DFT results

Q: What does optB88-vdW//rev-vdW-DF2 give for the elementary step CH₂C(O)CHC(C)O* + * → CH₂C(CH)O* + CCO* on Ru(101̄1) (remark: not checked against measurements)?
A: The ΔE of reaction with adsorbates at infinite separation is -0.02 eV.